Computed values

Task: estimate the DFT (r2SCAN) result for AlCu4Li2Si [No. 123].
Answer: G 56 GPa and Young's modulus (Y) 143 GPa

Q: What does DFT (r2SCAN) give for Li2BaY4Te6 [P3m1]?
A: The G is 25 GPa and the Young's modulus (Y) is 63 GPa.